First-principles data

amorphous In-Ga-Zn oxide (In:Ga:Zn = 1:1:2), In atom (bonded to 5 O at 2.03 to 2.27 Å), defect-free, quenched sample 2 | DFT (r2SCAN) (remark: such values missed their lab check, which had only other elements; a learned potential made the glass) | indium-115 quadrupolar coupling C_Q 309 MHz | quadrupole asymmetry parameter η 0.76